Calculated properties

Task: estimate the result of a mean-field microkinetic model on optB88-vdW//rev-vdW-DF2 (worse than guessing on published processes) for thermal ALD of CuAl2 on Al/Cu-terminated θ-CuAl2(101) from Cu(P(CH3)3)Cp, then AlH3(N(CH3)3) (doses: 10 Pa for 2 s then 100 Pa for 10 s, with 5 s purges) (remark: this model missed its lab check; the precursor already loosens a ligand as it lands; the model has no sink for the precursor's carbon, so any that stays limits growth; saturation is unsure, as dense layers rebuild the surface; unlimited, CVD-like growth from an endless supply of gas, off the film's composition, with solid C favoured; the amount may depend on the film's assumed reach; the co-reactant alone keeps depositing its own metal).
Answer: net Al atom uptake per ALD cycle at 400 °C 6.1e+06 atoms/nm² and net Cu atom uptake per ALD cycle at 400 °C 41 atoms/nm²